Computed values

Formula & Space group & System & Functional & Result \\
\hline
Ge1 Ni1 Pt1 Sr1 & P2/c & 2/2 SL & PET-OMat-S (machine-learned potential) & shear modulus (Hill average) 27.39 GPa; Young's modulus (Hill average) 72.69 GPa; Poisson's ratio (Hill average) 0.327; longitudinal speed of sound in a polycrystal 3.621 km/s; transverse speed of sound in a polycrystal 1.836 km/s; elastic Debye temperature 221.5 K \\
ordered Cs₂.₅K₀.₅Sb₀.₅As₀.₅ & P6̄m2 & 1/1 SL & DFT (PBEsol) & volume 48.2 Å³ per atom \\
Fe2 Ga1 Ge1 & Fm3̄m & - & r2SCAN meta-GGA & net magnetic moment 0.83 μB per atom \\
TlKCdO2 & I4mm & - & r2SCAN meta-GGA & volume 21.4 Å³ per atom \\
Ir1 O2 & Pa3̄ & - & optB88-vdW & density of states within about 0.4 eV of the Fermi level 0.623 states/eV per atom \\
Ag1 Cu1 N4 P2 & P222₁ & 2/2 SL & HSE06 hybrid DFT & volume 10.3 Å³ per atom \\
Cu2 Ni1 Sr1 & R3m & - & r2SCAN meta-GGA & formation energy -0.04 eV per atom \\
Cu2 Mg1 S4 Sn1 & P4̄2m & - & HSE06 hybrid DFT & onset of strong absorption (10 per μm) 2.200 eV; reflectance at 589 nm 23.98 %; refractive index at 589 nm 2.844; extinction coefficient at 589 nm 0.432; refractive index at 193 nm 2.478; extinction coefficient at 193 nm 1.325 \\
Bi1 Cd2 Cs1 Rb1 Sb1 & Pma2 & 2/2 SL & PET-OMat-S (machine-learned potential) & volume 38.2 Å³ per atom \\
AuPO2 & Pm & - & r2SCAN+D3(BJ) & volume 14.9 Å³ per atom \\
ordered RuSi₀.₅Ge₀.₅ & R3̄m & 4/4 SL & DFT (PBEsol) & formation energy -0.50 eV per atom \\
Ga2 Ge1 La1 Pd1 & Imm2 & - & DFT (PBEsol) & density of states within about 0.4 eV of the Fermi level 0.269 states/eV per atom \\